Calculated properties

Compound; Space group; Theory; Remark; Onset of direct absorption at 1 per μm [eV]; Calculated onset above band gap [eV]; Onset of direct absorption at 10 per μm [eV]; Direct absorption at 589 nm [per μm]; Efficiency of an ideal solar cell 0.5 μm thick by direct absorption [%]
KMnAlO4; P2/m, monoclinic; r2SCAN+U shifted to the HSE06 gap; -; 4.30; 0.20; 4.37; 0.00; 0.0
CaCePa2O8; I-4m2; r2SCAN shifted to the HSE06 gap; -; 3.78; 0.25; 3.95; 0.00; 0.4
BaSrSiS4; P21/m, monoclinic; r2SCAN+rVV10 shifted to the HSE06 gap; -; 4.35; 0.39; 4.90; 0.00; 0.0
BaSnTeO6; P312, trigonal; r2SCAN shifted to the HSE06 gap; -; 5.24; 0.66; 5.59; 0.00; 0.0
Fr2Mg3H8; C2/m, monoclinic; r2SCAN shifted to the HSE06 gap; -; 4.26; 0.94; 4.72; 0.00; 0.1
TlY(SO4)2; C2/m, monoclinic; r2SCAN shifted to the HSE06 gap + SOC; -; 6.49; 0.09; 6.58; 0.00; 0.0
C7H8O2; P21/c, monoclinic; r2SCAN+rVV10 shifted to the HSE06 gap; -; 6.31; 0.13; 6.93; 0.00; 0.0
EuGaTeO6; P312, trigonal; r2SCAN shifted to the HSE06 gap; -; 3.32; 0.06; 3.37; 0.00; 2.1
MnPa2MoO8; I-4m2, tetragonal; r2SCAN+U shifted to the HSE06 gap; -; 3.63; 0.50; 3.96; 0.00; 0.9
CsBeUN3; P21/m, monoclinic; r2SCAN shifted to the HSE06 gap; -; 2.91; 0.32; 3.28; 0.00; 5.5
vimsite (calcium metaborate dihydrate); -; r2SCAN shifted to the HSE06 gap; -; 8.03; 0.43; 8.66; 0.00; 0.0
CaReO4Cl·2H2O; Cmcm, orthorhombic; r2SCAN shifted to the HSE06 gap; -; 4.93; 0.34; 5.71; 0.00; 0.0
SrMnF6; P-31c, trigonal; r2SCAN+U shifted to the HSE06 gap; -; 5.79; 0.10; 6.43; 0.00; 0.0
CsPd2Cl5; Pnma, orthorhombic; r2SCAN+rVV10 shifted to the HSE06 gap; -; 3.01; 0.13; 3.19; 0.00; 4.7
C14H11IN2S; P-1, triclinic; r2SCAN+rVV10 shifted to the HSE06 gap; -; 3.61; 0.24; 3.74; 0.00; 1.0
LaPmO2Br2; P4mm; r2SCAN+rVV10 shifted to the HSE06 gap; 4f levels left out; 5.88; 0.53; 6.33; 0.00; 0.0